Simulation summary

Crystal	Space group	Case	Theory	Remark	Result
gas-phase dissociative electron attachment e⁻ + ZnMe(OH) → Zn(OH)⁻ + CH3	-	-	PBE0-D3(BJ)//ωB97X-D3(BJ)	not checked against measurements	thermochemical threshold energy at 0 K 1.66 eV
amorphous mixed oxide of indium, gallium and zinc in the atomic proportions 5:1:3	-	Zn atom (with a share of the trapped electrons; neighbours O at 1.97, 1.97 and 2.03 Å; nearest metal In at 2.56 Å; 4.59 Å from the defect) at interstitial H (charge -1; as a hydroxyl; nearest metals Zn at 2.7 Å, In at 2.8 Å, In at 2.8 Å, In at 2.8 Å and Zn at 2.9 Å)	LAK on r2SCAN geometries	such values missed their lab check; a learned potential made the glass; it may ionize in a larger cell; metals trap two of the electrons, and in HSE06 such forms are almost never as stable as charge +1; includes a lasting rearrangement of the glass	quadrupole coupling C_Q of ⁶⁷Zn 18.4 MHz; field-gradient asymmetry η 0.07
indium gallium zinc oxide (InGaZnO4)	P2/m, No. 10	defect pair of a substitutional Sn impurity at the In site and a substitutional N impurity at the O site, cation-ordered structure, lowest-energy configuration for each charge state	HSE06	not checked against measurements	change in formation energy at a hydrostatic volume change of -1.5% (charge 0) -3 meV; change in formation energy at a hydrostatic volume change of +1.5% (charge 0) 1 meV; change in formation energy at -2% biaxial strain in the (001) plane (charge 0) -99 meV; change in formation energy at +2% biaxial strain in the (001) plane (charge 0) 99 meV; change in formation energy at -1% strain under uniaxial stress along [100] (charge 0) -17 meV; change in formation energy at +1% strain under uniaxial stress along [100] (charge 0) 18 meV
amorphous Si3N4 surface with 4.3 NH2 nm⁻² and 4.3 NH nm⁻²	-	reaction C2H2N3* + H2 → triazole + H* at a full inhibitor layer of 1,2,4-triazole (bound by triazole + NH2* → C2H2N3* + NH3; 3.4 per nm²), 10 Pa gas pressure, 1.16 nm² cell	transition-state theory on rev-vdW-DF2//r2SCAN+rVV10	r2SCAN+rVV10 missed its lab check on layers' densities and losses; its edge-sharing tetrahedra may be unusually reactive; one patch of a glass that a learned potential made; the slab has a lower form	Arrhenius activation energy of the reaction from the adsorbed state (250 °C) 2.77 eV; log10 of the rate constant of the reaction from the adsorbed state in s⁻¹ (250 °C) -13.7; log10 of the reaction probability per collision (250 °C) -27.2
B4 zinc monoxide	-	interstitial Mg atom, growth conditions chosen to minimise the dopant's formation energy, Mg chemical potential -2.66 eV referenced to the element	r2SCAN with HSE06 band edges + a hydrogenic model with r2SCAN's band mass	a lower state may be missing; not checked against measurements	formation energy with Fermi level at valence band top (charge +1) 0.63 eV; formation energy with Fermi level at valence band top (charge 0) 3.14 eV
free-standing pristine hexagonal bilayer SiO2	-	-	r2SCAN+rVV10	-	in-plane lattice constant 5.261 Å
4H-carborundum	-	substitutional Ir impurity at the Si site, h configuration on the Si sublattice, M(q = +1) = 0 μ_B, M(q = 0) = 1 μ_B	HSE06	such values missed their lab check	relaxation energy (charge +1, from the geometry of charge 0) 0.30 eV; Huang Rhys factor (charge +1, from the geometry of charge 0) 4.3; effective phonon energy (charge +1, along the +1/0 configuration coordinate) 60 meV; relaxation energy (charge 0, from the geometry of charge +1) 0.30 eV; Huang Rhys factor (charge 0, from the geometry of charge +1) 4.3; effective phonon energy (charge 0, along the +1/0 configuration coordinate) 61 meV
molybdenum (Mo)	Im-3m, No. 229	Ar–vacancy complex, 1 bar Ar, equilibrium vacancies, compound phases excluded	r2SCAN+rVV10 on rescaled r2SCAN geometries	not checked against measurements	log10 of the solubility in Ar atoms per host atom (100 °C) -119.3; log10 of the solubility in Ar atoms per host atom (400 °C) -68.8; log10 of the solubility in Ar atoms per host atom (800 °C) -45.4
reaction Rh(EtCp)(CO)* → Rh(EtCp)* + CO* on Rh(111)	-	-	harmonic transition-state theory on r2SCAN+rVV10//rev-vdW-DF2	the same calculation in rev-vdW-DF2 missed its lab check on barriers; the slab's lower magnetic state isn't used	log10 of the forward rate constant in s⁻¹ (200 °C) 11.8; log10 of the forward rate constant in s⁻¹ (300 °C) 12.0; log10 of the forward rate constant in s⁻¹ (400 °C) 12.1; log10 of the backward rate constant in s⁻¹ (300 °C, per site at unit coverages) 11.0
C substituting for Si at the coincidence interface of tetragonal MoSi2(110) with Si-terminated 3C-SiC(111)	-	substituting for Si 0.5 Å from the interface plane, one solute atom per 0.71 nm², matched at 4:9 surface cells, rotated by 0.1°, SiC strained by -2% and -2.3%	r2SCAN	not checked against measurements; an idealized interface, with no sites tried inside the SiC; it has split into two defects; the solute relaxes over 1 Å off that site	segregation energy from a substitutional site in bulk MoSi2 (negative if bound) -2.05 eV
the aqueous cleavage of the Si-F bond of Si(OH)2F-F by OH⁻	-	3 further explicit waters, etchant at 1 mol/L, associative path	r2SCAN-D4/SMD//B3LYP-D4	this method missed its lab check	Gibbs energy barrier at 25 °C (largest rise from the reactants or any minimum reached first) 49.3 kJ/mol; log10 of the Eyring rate per bond in s⁻¹ (25 °C, 1 mol/L of etchant) 4.2
W in place of one Co atom 0.7 Å below the Si-terminated CoSi2(111) surface	-	-	rev-vdW-DF2	this method missed its lab check on pure metals; the thin clean slab is slightly more stable with its upper planes slid	substitution energy (W taken from solid W, Co returned to ferromagnetic solid Co) 2.06 eV; segregation energy (from the like site 3.8 Å deep, negative if this site is favored) -0.57 eV
amorphous silicon nitride with 20 at.% incorporated H (SiN:H, simulated as Si44N62H26)	-	one NH3 molecule, at the top of the barrier for crossing a ring of 6 Si and 6 N at one periodic cell's bottleneck, centred 2.03 Å from the nearest atom of the undisturbed structure, closest gas–glass contact H–N 1.49 Å	r2SCAN+rVV10	the glass is a bond-switching model; for the intact gas, which may also react with the glass; a lower path may be missing	Bader charge of the molecule -0.07 e; longest bond length in the molecule 1.048 Å; largest displacement of an atom of the glass 0.53 Å; strain energy of the glass 1.19 eV
gas-phase dissociation GeCl3(Me-amd) → GeCl2(Me-amd) + Cl	-	Me-amd: N,N'-dimethylacetamidinato	PBE0-D3(BJ)//ωB97X-D3(BJ)	not checked against measurements	bond dissociation energy at 0 K 3.70 eV
oxygen vacancy in amorphous indium–gallium oxide (In:Ga atomic ratio 2:1)	-	structure 7, 180 atoms per cell	DD-PBE0	a learned potential made the glass; not checked against measurements; corrected for the glass's own relaxation	long-range migration barrier from the deepest site (charge +2) 1.44 eV
CHCCHCC adsorbed on Al/Ni-terminated NiAl(110)	-	-	optB88-vdW//rev-vdW-DF2	the same calculation in rev-vdW-DF2 missed its lab check	formation energy (against CH4(g) and H2(g)) 7.88 eV